Calculated properties

Compound  System  Method  Remark  Result
CpH adsorbed on bare NiAl(110)  1.08 intact molecules per nm²  vdW-DF2  the same calculation in r2SCAN+rVV10 missed its lab check  ΔE<sub>ads</sub> (negative means binding) -0.39 eV
nitrogen incorporated in place of oxygen in an amorphous In-Ga-O network (In-to-Ga ratio of 1 to 1)  O site originally coordinated by two Ga at 1.84 and 1.84 Å and one In at 2.18 Å  HSE06 (relaxed in HSE06)  a learned potential made the glass; not checked against measurements, and a related check on crystals missed; one site in one model  E<sub>c</sub> − ε(0/−1) 0.43 eV; ε(0/−1) − E<sub>v</sub> 2.41 eV
pair of neutral Be and Sr atoms in vacuum  lowest-energy state found, classical scattering from the repulsive branch, as a function of c.m. collision energy  scalar-relativistic CCSD(T)  not checked against measurements; less sure, as one determinant describes the pair poorly  momentum transfer cross-section σ<sub>mt</sub> at a collision energy of 100 eV 2.44 Å²; momentum transfer cross-section σ<sub>mt</sub> at a collision energy of 300 eV 1.22 Å²; momentum transfer cross-section σ<sub>mt</sub> at a collision energy of 1000 eV 0.517 Å²; momentum transfer cross-section σ<sub>mt</sub> at a collision energy of 3000 eV 0.199 Å²
corundum (aluminium oxide)  germanium-for-aluminum substitution, charge -2, spin 1/2, about C3 symmetry, nucleus: Al with 6 O at 1.86 to 1.97 Å, 3.21 Å from the atom with the most spin  HSE06 hybrid DFT  this charge is never the stable one; the isotropic part lacks core polarization  principal ²⁷Al hyperfine coupling of smallest magnitude -2.61 MHz; intermediate-magnitude principal component of A(²⁷Al) -4.26 MHz; largest-magnitude principal component of A(²⁷Al) -4.26 MHz
low quartz (silicon dioxide)  phosphorus interstitial defect  r2SCAN meta-GGA  this charge state isn't settled  Bader charge on P for defect charge state q = +3 2.13 e; Bader charge on P for defect charge state q = +2 1.46 e; Bader charge on P for defect charge state q = +1 0.82 e; Bader charge on P for defect charge state q = 0 0.12 e; Bader charge on P for defect charge state q = -1 -0.53 e; Bader charge on P for defect charge state q = -3 -1.82 e
zinc blende GaN with Ti on 18.8% of the cation sites and compensating vacancies on 6.25% of the cation sites  stress-free, one quasi-random Ga36Ti9N48 cell  HSE06 on r²SCAN+rVV10 geometries  not checked against measurements  E<sub>VBM</sub> − E<sub>VBM</sub>(wurtzite), aligned at the anions 0.11 eV; E<sub>CBM</sub> − E<sub>CBM</sub>(wurtzite), aligned at the anions -0.28 eV
HF-induced Si–N scission of Si(OSiH<sub>3</sub>)<sub>2</sub>(NH<sub>2</sub>)-NHSiH<sub>3</sub> (SiON cluster model) in water  3 additional explicit water molecules, 1 M etchant, associative mechanism  r²SCAN-D4/SMD//B3LYP-D4  this method missed its lab check; the change with temperature is unreliable; probably overstates the barrier, as another protonated group would leave first; ωB97M-V's Si-N barriers are far below those from measured etch rates  lg(k/s⁻¹) per bond from Eyring theory at 80 °C and c(etchant) = 1 mol/L 6.6
Si dangling bond (backed by two N and one O) with P in place of the Si near the interface of Si4O5N2 on Si(001)  at a depth of 1.9 Å in amorphous Si<sub>4</sub>O<sub>5</sub>N<sub>2</sub> from interface 1  r2SCAN meta-GGA  one site in one model; not checked against measurements  passivation reaction energy (negative if exothermic) exchanging atoms with black P and Si (Fermi level at mid-gap of Si) 1.08 eV
InP (indium(III) phosphide)  magnesium interstitial defect, charge +2, defect conc. 1E20 cm-3, w/o free-carrier scattering  HSE06 (partly with r²SCAN force constants) + T-matrix and Boltzmann transport  the same calculation in r2SCAN missed its lab check on dopants that give free carriers; the defect's scattering is probably a little low  defect contribution to the mean phonon scattering rate at 0.5 THz 0.014 ns⁻¹; defect contribution to the mean phonon scattering rate at 1 THz 0.49 ns⁻¹; defect contribution to the mean phonon scattering rate at 1.5 THz 8.1 ns⁻¹; defect contribution to the mean phonon scattering rate at 2 THz 53 ns⁻¹; defect contribution to the mean phonon scattering rate at 3 THz 74 ns⁻¹
amorphous InGaZnO4  O atom (neighbours Ga at 2.03 Å (which has 6 O), In at 2.12 Å (5 O), In at 2.18 Å (6 O), In at 2.50 Å (6 O)), defect-free, quenched sample 4, 1 eV broadening, energy scale calibrated to ZnO's measured peak  r²SCAN with a full core hole  not checked against measurements; a learned potential made the glass  σ<sub>peak</sub> (O K-edge absorption, 1st of 2 peaks) 0.91 Mb; σ<sub>abs</sub> at O K-edge peak 2 of 2 0.75 Mb
wurtzite GaN doped with 33.3% Lu on the cation sites  (0001) film, biaxial strain ε = 0%, one quasi-random cation arrangement in a Ga<sub>32</sub>Lu<sub>16</sub>N<sub>48</sub> cell  r2SCAN meta-GGA  the same calculation in r2SCAN+rVV10 missed its lab check  high-frequency relative permittivity ε<sub>∞</sub> perpendicular to c 5.79; ion-clamped dielectric constant parallel to c 5.93
gaseous TaCl3Br  name: bromotrichlorotantalum  binary-encounter-Bethe (BEB) theory on Hartree-Fock orbitals with an ωB97M-V threshold  not checked against measurements; Hartree-Fock's electronic state may differ from DFT's  maximum total ionisation cross section by electron impact 16.5 Å²; electron kinetic energy at the ionisation cross-section peak (E<sub>peak</sub>) 70 eV